Q: What does DFT-HSE06 give for nitrogen substituting for oxygen in amorphous gallium zinc oxide with Ga:Zn = 1:2 (E_F = CBM, chemical-potential references ½N₂, ½O₂) (remark: a learned potential made the glass; not checked against measurements, and a related check on crystals missed)?
A: The standard deviation of the defect formation energy across sites (q = +1) is 0.49 eV and the standard deviation of the defect formation energy across sites (q = -1) is 0.33 eV.